Simulation summary

According to HISS, Ba2Pt4Sn3Bi (P-4m2) has a density of states within about 0.2 eV of the Fermi level of 0.421 states/eV per atom.